First-principles data

* polar orthorhombic (Pca21) ZrO2 with Al on 6.25% of the cation sites and compensating vacancies on 1.56% of the O sites, (001) thin film under +2% epitaxial strain, equal biaxial, one Zr30Al2O63 SQS supercell, single-domain, Cartesian 1 along the longest lattice vector of the polar cell, 3 along +P with fluorite as the zero of polarization: DFT-PBEsol (remark: not checked against measurements) effective d33 of a film clamped by its substrate, along the film normal -4.85 pm/V
* polar orthorhombic ZrO2 with Ge substituting for 6.25% of the cations, (111) thin film under -2% epitaxial strain, equal biaxial, one Zr30Ge2O64 SQS supercell, single-domain, Cartesian 1 along the longest lattice vector of the polar cell, 3 along +P with fluorite as the zero of polarization: DFT-PBEsol (remark: not checked against measurements) effective d33 of a film clamped by its substrate, along the film normal -13.67 pm/V
* GaN (wurtzite), Lu content 8.33% of cation sites, (0001) layer biaxially strained by +1%, one quasi-random Ga44Lu4N48 structure, one polar domain: DFT-PBEsol (remark: the same calculation in r2SCAN+rVV10 missed its lab check) effective d33 of a film clamped by its substrate, along the film normal 3.83 pm/V
* Al0.75Sc0.25N (wurtzite), B content 8.33% of cation sites, (0001) layer biaxially strained by 0%, one quasi-random Al32Sc12B4N48 structure, one polar domain: DFT-r2SCAN (remark: the same calculation in r2SCAN+rVV10 missed its lab check) effective d33 of a film clamped by its substrate, along the film normal 8.69 pm/V
* polar orthorhombic HfO2 with Si substituting for 6.25% of the cations, (001) thin film under -2% epitaxial strain, equal biaxial, one Hf30Si2O64 SQS supercell, single-domain, Cartesian 1 along the longest lattice vector of the polar cell, 3 along +P with fluorite as the zero of polarization: r2SCAN+rVV10 (remark: not checked against measurements) effective d33 of a film clamped by its substrate, along the film normal -2.39 pm/V
* wurtzite AlN co-doped with Zn (8.33% of cation sites) and Si (8.33% of cation sites), (0001) layer biaxially strained by +1%, one quasi-random Al40Zn4Si4N48 structure, one polar domain: DFT (LDA) (remark: the same calculation in r2SCAN+rVV10 missed its lab check) effective d33 of a film clamped by its substrate, along the film normal 5.14 pm/V
* AlN (wurtzite), In content 33.3% of cation sites, (0001) layer biaxially strained by +1%, one quasi-random Al32In16N48 structure, one polar domain: DFT-PBEsol (remark: the same calculation in r2SCAN+rVV10 missed its lab check) effective d33 of a film clamped by its substrate, along the film normal 5.04 pm/V
* wurtzite AlN with B on 8.33% of the cation sites, (0001) film at +3% biaxial strain, one quasi-random Al44B4N48 cell, single domain: DFT (LDA) (remark: the same calculation in r2SCAN+rVV10 missed its lab check) effective d33 of a film clamped by its substrate, along the film normal 8.11 pm/V
* polar orthorhombic (Pca21) ZrO2 with Sr on 3.12% of the cation sites and compensating vacancies on 1.56% of the O sites, (001) film at +2% biaxial strain, one quasi-random Zr31SrO63 cell, single domain, axis 1 the long one and 3 along the polarization as counted from fluorite: DFT (LDA) (remark: not checked against measurements) effective d33 of a film clamped by its substrate, along the film normal -6.87 pm/V
* polar orthorhombic (Pca21) Hf0.5Zr0.5O2 with Zn on 3.12% of the cation sites and compensating vacancies on 1.56% of the O sites, (111) thin film under -2% epitaxial strain, equal biaxial, one Zr16Hf15ZnO63 SQS supercell, single-domain, Cartesian 1 along the longest lattice vector of the polar cell, 3 along +P with fluorite as the zero of polarization: DFT-PBEsol (remark: not checked against measurements) effective d33 of a film clamped by its substrate, along the film normal -3.47 pm/V
* AlN (wurtzite), In content 16.7% of cation sites, (0001) layer biaxially strained by +2%, one quasi-random Al40In8N48 structure, one polar domain: DFT (LDA) (remark: the same calculation in r2SCAN+rVV10 missed its lab check) effective d33 of a film clamped by its substrate, along the film normal 6.07 pm/V
* Al0.75Sc0.25N (wurtzite), Ga content 16.7% of cation sites, (0001) layer biaxially strained by -3%, one quasi-random Al28Sc12Ga8N48 structure, one polar domain: DFT (LDA) (remark: the same calculation in r2SCAN+rVV10 missed its lab check) effective d33 of a film clamped by its substrate, along the film normal 3.94 pm/V
* polar orthorhombic (Pca21) ZrO2 with Sr on 6.25% of the cation sites and Mo on 6.25% of the cation sites, stress-free, one quasi-random Zr28Sr2Mo2O64 cell, single domain, axis 1 the long one and 3 along the polarization as counted from fluorite: DFT-PBEsol (remark: not checked against measurements; functionals disagree widely) clamped-film piezoelectric coefficient d33,f along c -7.27 pm/V
* polar orthorhombic (Pca21) HfO2 with Mg on 3.12% of the cation sites and compensating vacancies on 1.56% of the O sites, (111) thin film under -2% epitaxial strain, equal biaxial, one Hf31MgO63 SQS supercell, single-domain, Cartesian 1 along the longest lattice vector of the polar cell, 3 along +P with fluorite as the zero of polarization: DFT-r2SCAN (remark: not checked against measurements) effective d33 of a film clamped by its substrate, along the film normal -2.85 pm/V
* polar orthorhombic (Pca21) Hf0.5Zr0.5O2 with Y on 6.25% of the cation sites and compensating vacancies on 1.56% of the O sites, (111) film at +2% biaxial strain, one quasi-random Hf15Zr15Y2O63 cell, single domain, axis 1 the long one and 3 along the polarization as counted from fluorite: DFT-PBEsol (remark: not checked against measurements) effective d33 of a film clamped by its substrate, along the film normal 0.64 pm/V
* polar orthorhombic (Pca21) HfO2 with Ga on 12.5% of the cation sites and Ta on 12.5% of the cation sites, stress-free, one quasi-random Hf24Ga4Ta4O64 cell, single domain, axis 1 the long one and 3 along the polarization as counted from fluorite: DFT (LDA) (remark: not checked against measurements; functionals disagree widely) clamped-film piezoelectric coefficient d33,f along c -4.34 pm/V
* charge-compensated Al/Si co-doped polar orthorhombic Hf0.5Zr0.5O2 (Pca2_1) with Al on 6.25% and Si on 3.12% of cation sites and vacancies on 1.56% of O sites, cell and ions relaxed to zero stress, single Zr15Hf14Al2SiO63 SQS cell, single-domain state, 1 along the long axis, 3 along P measured from the fluorite phase: DFT (LDA) (remark: not checked against measurements) clamped-film piezoelectric coefficient d33,f along c -4.13 pm/V
* polar orthorhombic (Pca21) Hf0.5Zr0.5O2 with Ca on 3.12% of the cation sites and compensating vacancies on 1.56% of the O sites, (001) film at -1% biaxial strain, one quasi-random Zr16Hf15CaO63 cell, single domain, axis 1 the long one and 3 along the polarization as counted from fluorite: DFT-r2SCAN (remark: not checked against measurements) effective d33 of a film clamped by its substrate, along the film normal -2.24 pm/V
* polar orthorhombic Hf0.5Zr0.5O2 with Ce substituting for 12.5% of the cations, (111) thin film under 0% epitaxial strain, equal biaxial, one Hf14Zr14Ce4O64 SQS supercell, single-domain, Cartesian 1 along the longest lattice vector of the polar cell, 3 along +P with fluorite as the zero of polarization: r2SCAN+rVV10 (remark: not checked against measurements) effective d33 of a film clamped by its substrate, along the film normal -2.51 pm/V
* Al0.67Sc0.33N (wurtzite), La content 8.33% of cation sites, (0001) layer biaxially strained by -3%, one quasi-random Al28Sc16La4N48 structure, one polar domain: DFT-r2SCAN (remark: the same calculation in r2SCAN+rVV10 missed its lab check) effective d33 of a film clamped by its substrate, along the film normal 6.30 pm/V
* polar orthorhombic HfO2 with Ti substituting for 18.8% of the cations, cell and ions relaxed to zero stress, single Hf26Ti6O64 SQS cell, single-domain state, 1 along the long axis, 3 along P measured from the fluorite phase: DFT-PBEsol (remark: not checked against measurements; functionals disagree widely) clamped-film piezoelectric coefficient d33,f along c -5.28 pm/V
* wurtzite AlN co-doped with Zn (16.7% of cation sites) and Ti (16.7% of cation sites), (0001) layer biaxially strained by -1%, one quasi-random Al32Zn8Ti8N48 structure, one polar domain: r2SCAN+rVV10 (remark: this method missed its lab check) effective d33 of a film clamped by its substrate, along the film normal 4.13 pm/V
* polar orthorhombic (Pca21) Hf0.5Zr0.5O2 with V on 12.5% of the cation sites and compensating vacancies on 3.12% of the cation sites, stress-free, one quasi-random Zr14Hf13V4O64 cell, single domain, axis 1 the long one and 3 along the polarization as counted from fluorite: DFT (LDA) (remark: not checked against measurements) clamped-film piezoelectric coefficient d33,f along c -7.32 pm/V
* AlN (wurtzite), Sc content 27.1% of cation sites, (0001) layer biaxially strained by 0%, one quasi-random Al35Sc13N48 structure, one polar domain: DFT-PBEsol (remark: not checked against measurements) effective d33 of a film clamped by its substrate, along the film normal 10.88 pm/V
* wurtzite AlN with La on 8.33% of the cation sites, (0001) film at +2% biaxial strain, one quasi-random Al44La4N48 cell, single domain: DFT-r2SCAN (remark: the same calculation in r2SCAN+rVV10 missed its lab check) effective d33 of a film clamped by its substrate, along the film normal 6.35 pm/V
* HfO2 in the polar orthorhombic phase (space group Pca2_1, No. 29) with uncompensated V_O on 3.12% of O sites, (111) layer strained +2% along both in-plane axes, Hf32O62 cell, single ferroelectric domain, long axis labeled 1, polarized along axis 3 relative to the fluorite structure: DFT-PBEsol (remark: not checked against measurements) effective d33 of a film clamped by its substrate, along the film normal -0.75 pm/V
* wurtzite AlN co-doped with Mg (8.33% of cation sites) and Zr (8.33% of cation sites), (0001) layer biaxially strained by -1%, one quasi-random Al40Mg4Zr4N48 structure, one polar domain: r2SCAN+rVV10 (remark: this method missed its lab check) effective d33 of a film clamped by its substrate, along the film normal 5.11 pm/V
* polar orthorhombic (Pca21) Hf0.5Zr0.5O2 with Sr on 3.12% of the cation sites and compensating vacancies on 1.56% of the O sites, (111) film at -3% biaxial strain, one quasi-random Zr16Hf15SrO63 cell, single domain, axis 1 the long one and 3 along the polarization as counted from fluorite: DFT-PBEsol (remark: not checked against measurements) effective d33 of a film clamped by its substrate, along the film normal -5.70 pm/V
* polar orthorhombic (Pca21) ZrO2 with Mg on 3.12% of the cation sites and compensating vacancies on 1.56% of the O sites, (001) thin film under +2% epitaxial strain, equal biaxial, one Zr31MgO63 SQS supercell, single-domain, Cartesian 1 along the longest lattice vector of the polar cell, 3 along +P with fluorite as the zero of polarization: DFT (LDA) (remark: not checked against measurements) effective d33 of a film clamped by its substrate, along the film normal -6.46 pm/V
* Al0.75Sc0.25N (wurtzite), La content 8.33% of cation sites, (0001) layer biaxially strained by -3%, one quasi-random Al32Sc12La4N48 structure, one polar domain: DFT (LDA) (remark: the same calculation in r2SCAN+rVV10 missed its lab check) effective d33 of a film clamped by its substrate, along the film normal 7.45 pm/V
* polar orthorhombic (Pca21) ZrO2 with In on 6.25% of the cation sites and compensating vacancies on 1.56% of the O sites, (111) thin film under 0% epitaxial strain, equal biaxial, one Zr30In2O63 SQS supercell, single-domain, Cartesian 1 along the longest lattice vector of the polar cell, 3 along +P with fluorite as the zero of polarization: DFT (LDA) (remark: not checked against measurements) effective d33 of a film clamped by its substrate, along the film normal -1.53 pm/V
* polar orthorhombic (Pca21) HfO2 with La on 6.25% of the cation sites and compensating vacancies on 1.56% of the O sites, (111) thin film under +2% epitaxial strain, equal biaxial, one Hf30La2O63 SQS supercell, single-domain, Cartesian 1 along the longest lattice vector of the polar cell, 3 along +P with fluorite as the zero of polarization: DFT-PBEsol (remark: not checked against measurements) effective d33 of a film clamped by its substrate, along the film normal -1.15 pm/V